DFT results

hydrogenated amorphous silicon nitride (a-SiN:H, 20 at.% H, Si44N62H26 supercell), reaction Si-N + CH3OH → Si-OCH3 + H-N of one molecule with one Si-N bond, attack on Si bonded to 4 N, cleaving one typical 1.76 Å bond to N that links 3 Si, at 120° and 122° to that bond by r²SCAN+rVV10 (remark: the glass is a bond-switching model; other bonds change too; includes a lasting rearrangement of the glass) -> ΔZPE of the pre-reaction complex (vs. free molecule + bare glass) 0.13 eV
amorphous phosphosilicate with a 1:8 phosphorus-to-silicon atom ratio (represented by Si32P4O74), reaction Si-O + HCl → Si-Cl + H-O of one molecule with one Si-O bond, scissile bond of 1.63 Å chosen to give a low-energy product, attacked Si center 4-fold coordinated by O, departing O 2-fold by Si with a bond angle of 137° by r²SCAN+rVV10 (remark: the glass is a bond-switching model; the starting state may be no true minimum) -> ΔZPE of the pre-reaction complex (vs. free molecule + bare glass) 0.03 eV
hydrogenated amorphous silicon carbonitride (SiCN:H) with 39% H (modelled as Si36N22C28H54), reaction Si-CH3 + HF → Si-F + CH4 of one molecule with one Si-CH3 bond, at one 1.87 Å bond picked for a low transition state, with the attacked Si bonded to 2 N and 2 C, and the leaving C to 3 H and 1 Si at angles of 110°, 111° and 113° to the bond by r²SCAN+rVV10 (remark: the glass is a bond-switching model) -> ΔZPE of the pre-reaction complex (vs. free molecule + bare glass) 0.06 eV, zero-point contribution to the reaction energy (referenced to the isolated molecule and the empty glass, by-product in the gas phase) 0.05 eV
amorphous phase of SiO2, reaction Si-O + HBr → Si-Br + H-O of one molecule with one Si-O bond, scissile bond of 1.62 Å chosen to give a low-energy product, attacked Si center 4-fold coordinated by O, departing O 2-fold by Si with a bond angle of 143° by r²SCAN+rVV10 (remark: a learned potential made the glass) -> ΔZPE of the pre-reaction complex (vs. free molecule + bare glass) 0.04 eV, zero-point vibrational energy (ZPVE) correction to the saddle-point energy relative to the free molecule and the gas-free glass 0.09 eV, zero-point vibrational energy correction to the reaction energy (isolated molecule and bare glass as reactants) 0.14 eV